First-principles data

With WC, we obtain for TiAl (10-10) (space group P-3m1) (7.7 Å film) (remark: doubtful: it includes the strain energy of another functional's geometry) a surface energy of 1.62 J/m².

With SevenNet-0 (machine-learned potential), we obtain for Na3Ag2F5 (010) (space group Immm) (4.9 Å film) a surface energy of 0.25 J/m².

Calculations on ZrSiO4 (110) (space group I4_1/amd) (7.0 Å film) with MACE-MPA-0+D3(BJ) (machine-learned potential) yield a surface energy of 1.45 J/m².

With PBE, we obtain for the (11-20) surface of CoNiSi2As2 (space group R3m) (4.1 Å film) a surface energy of 0.74 J/m².

Calculations on CaB6 (110) (space group Pm-3m) (5.8 Å film) with LDA (remark: doubtful: it includes the strain energy of another functional's geometry) yield a surface energy of 3.15 J/m².

With LDA, we obtain for B27 TiSi (001) (5.0 Å film) a surface energy of 2.81 J/m².

Calculations on ordered Ta0.5Nb0.5N (100) (space group Imm2) (8.7 Å film) with LDA yield a surface energy of 3.53 J/m².

Calculations on AgCuAl2 (110) (space group P4mm) (8.0 Å film) with r2SCAN (remark: doubtful: it includes the strain energy of another functional's geometry) yield a surface energy of 1.10 J/m².

Calculations on BaTaSbO6 (11-20) (space group P312) (5.4 Å film) with PBE (remark: doubtful: it includes the strain energy of another functional's geometry) yield a surface energy of 0.74 J/m².

Calculations on 6H-ZnS (10-10) (space group P6_3mc) (4.4 Å film) with PBEsol yield a surface energy of 0.89 J/m².

Calculations on Ti2NbAl3 (10-10) (space group P-3m1) (7.8 Å film) with PBEsol yield a surface energy of 2.05 J/m².

Calculations on ZrTaB2 (10-10) (space group R-3m) (3.9 Å film) with PBE yield a surface energy of 2.77 J/m².

With PBE, we obtain for ordered In0.5Ga0.5N (11-20) (space group P3m1) (10.2 Å film) a surface energy of 1.17 J/m².

With PBEsol, we obtain for ordered Sc0.5Al0.5N (110) (space group P4/mmm) (12.9 Å film) a surface energy of 1.14 J/m².

Calculations on TiNbO4 (010) (space group Cmmm) (10.0 Å film) with LDA yield a surface energy of 0.79 J/m².

With PBEsol, we obtain for HgSnN2 (11-20) (space group R3m) (3.6 Å film) a surface energy of 0.71 J/m².

Calculations on HfWC (11-20) (space group P3m1) (4.6 Å film) with PBEsol yield a surface energy of 3.15 J/m².

Calculations on BaFe2S4 (100) (space group I4/m) (7.3 Å film) with RPBE (remark: doubtful: it includes the strain energy of another functional's geometry) yield a surface energy of -0.02 J/m².

With PET-OMat-S (machine-learned potential), we obtain for B1 CaTe (110) (11.1 Å film) a surface energy of 0.61 J/m².

With PBE, we obtain for the (11-20) surface of PtAu (space group P-6m2) (8.3 Å film) (remark: doubtful: it includes the strain energy of another functional's geometry) a surface energy of 1.44 J/m².

Calculations on Al (110) (8.5 Å film) with PBEsol+D3(BJ) (remark: doubtful: it includes the strain energy of another functional's geometry) yield a surface energy of 1.65 J/m². When Al (fcc, Fm-3m) is measured, the mean surface energy is 1.14 J/m².

Calculations on rutile ZnF2 (001) (6.3 Å film) with PBEsol yield a surface energy of 0.66 J/m².

Calculations on Fe (001) (space group Fm-3m) (3.4 Å film) with r2SCAN (remark: doubtful) yield a surface energy of 0.59 J/m². Experiment gives Fe (phase not stated) a mean surface energy of 2 J/m² (solid, at elevated temperature).

With PBEsol, we obtain for HgS (10-10) (space group P6_3mc) (3.6 Å film) a surface energy of 0.23 J/m².